Simulation summary

[HSE06] In3Al3Sb2As4 [P3m1], under an applied pressure of 4 GPa: lattice constant a = 4.201 Å, lattice constant c = 20.55 Å, density = 5.121 g/cm³, mean distance to the nearest neighbour = 2.522 Å, shortest distance from Al to its first shell of neighbours = 2.408 Å, longest distance from Al to its first shell of neighbours = 2.610 Å
[PBEsol] Sr2Al2Si2PN5 [P1]: static dielectric constant = 14.6
[r2SCAN] Ag2Sc2S3Se [C2], +1% biaxial strain parallel to (001): static dielectric constant = 9.0
[r2SCAN] BeZn3Se4 [Pm]: density = 5.079 g/cm³, mean distance to the nearest neighbour = 2.349 Å, lattice constant a = 6.432 Å, lattice constant b = 3.905 Å, lattice constant c = 6.784 Å, β of the conventional cell = 90.03 °
[rev-vdW-DF2] TiWMo2Si8 [P4/mmm]: volume = 13.7 Å³/atom
[r2SCAN] SnSi3 [P-3m1], at the lattice parameters of GeSi3 (remark: without LO-TO splitting): highest zone-center phonon frequency = 543 cm-1
[r2SCAN] BaSr4N2O2 [C2/m]: mean electron effective mass = 0.35 m_e
[r2SCAN] BaAuGa3 [I4mm]: formation energy = -0.58 eV/atom
[MACE-MPA-0 (machine-learned potential)] rock-salt YN (remark: without LO-TO splitting): highest zone-center phonon frequency = 198 cm-1
[PET-MAD-S 1.6 (machine-learned potential)] In7N2P4As [R3m], uniaxial ε_[11-20] = -2.25%, ε_⊥ = 0: lowest optical phonon at the zone centre (negative if imaginary) = 27.88 cm⁻¹
[SevenNet-0 (machine-learned potential)] Sr8CoIrAu2 [I4/mmm]: transverse speed of sound in a polycrystal = 1.363 km/s, elastic Debye temperature = 137.9 K
[GFN1-xTB (tight binding)] 8H-SiC, -0.5% biaxial strain parallel to (0001): theoretical smallest direct gap = 2.838 eV; vs observed: unstrained SiC (3C, F-43m): smallest direct gap 6.0 eV (298 K)